Calculated properties

PBE+SOC run on Cd3Al (P4/mmm), on the lattice of Ga3Al (remark: doubtful) finished: mean Fermi velocity = 11.53 10⁵ m/s
rVV10 run on Hg2SSe (Amm2), on the lattice of Pb2SSe finished: mean Fermi velocity = 2.740 10⁵ m/s
r²SCAN run on HfNbN2 (P-6m2) (remark: doubtful) finished: mean Fermi velocity = 4.656 10⁵ m/s
GGA-PBE run on PdTeSe (P3m1, trigonal), +3% (0001) biaxial strain (remark: doubtful) finished: mean Fermi velocity = 5.735 10⁵ m/s